DFT results

crystal  space group  system  method  remark  result
C2Cl3N  Cmc21, no. 36  at 3 gigapascals  G0W0+BSE  -  Eb (lowest direct exciton) 2.052 eV; first bright exciton energy EX 7.012 eV; refractive index n at 589 nm with electron-hole interaction 1.710
C16H22O8  P-1, no. 2  at 1 gigapascals  HSE06+D3(BJ)  -  calculated VBM–CBM gap 3.92 eV
Ti6IrCo  I4/mmm, no. 139  -  MACE-MPA-0 (machine-learned potential)  -  Voigt–Reuss–Hill shear modulus 54.19 GPa; isotropic Young's modulus in the Voigt–Reuss–Hill (VRH) scheme 145.2 GPa; C11 213.3 GPa; C12 122.3 GPa; C13 123.7 GPa; C33 194.1 GPa
CoCu2Al2  I4/mmm, no. 139  -  EAM (force field)  without LO-TO splitting  highest optical phonon frequency at Γ 282 cm⁻¹